When the electron-induced dipolar dissociation of gaseous Co(OH)2 into Co(OH)⁺ and OH⁻ is calculated with PBE0-D3(BJ)//ωB97X-D3(BJ) (remark: not checked against measurements), the reaction threshold energy from thermochemistry at 0 K is 10.59 eV.
When the gas-phase reaction e + GeCl2(OH) → GeCl(OH) + Cl⁺ + 2e is calculated with CCSD(T)//ωB97X-D3(BJ) (remark: not checked against measurements), the reaction threshold energy from thermochemistry at 0 K is 14.66 eV.
When the gas-phase dissociative ionization e⁻ + SiH3(nPr) → SiH3⁺ + nPr + 2 e⁻ is calculated with r²SCAN-D4//ωB97X-D3(BJ) (remark: not checked against measurements), the reaction threshold energy from thermochemistry at 0 K is 11.60 eV.
When the gas-phase dissociative electron attachment e⁻ + AsI3 → AsI2 + I⁻ is calculated with B2GP-PLYP-D3(BJ)//ωB97X-D3(BJ) (remark: not checked against measurements), the reaction threshold energy from thermochemistry at 0 K is -1.02 eV.
We ran B2GP-PLYP-D3(BJ)//ωB97X-D3(BJ) on the gas-phase dissociative electron attachment e⁻ + 1-C4F8 → CF2CFCF2CF2 + F⁻ (parent molecule: octafluoro-1-butene) (remark: not checked against measurements) and found that its reaction threshold energy from thermochemistry at 0 K is 1.88 eV.
When the gas-phase dissociative electron attachment e⁻ + SiF3(acac) → SiF3⁻ + acac (acac: acetylacetonato) is calculated with PBE0-D3(BJ)//ωB97X-D3(BJ) (remark: not checked against measurements), the reaction threshold energy from thermochemistry at 0 K is 2.32 eV.
When dissociative electron attachment to gas-phase RuFCl yielding RuF⁻ + Cl is calculated with r²SCAN-D4//ωB97X-D3(BJ) (remark: not checked against measurements), the reaction threshold energy from thermochemistry at 0 K is 3.05 eV.
We ran CCSD(T)//ωB97X-D3(BJ) on the gas-phase dissociative electron attachment e⁻ + SiMe(NC4H8) → SiMe + NC4H8⁻ (ligand: pyrrolidino) (remark: not checked against measurements) and found that its reaction threshold energy from thermochemistry at 0 K is 3.43 eV.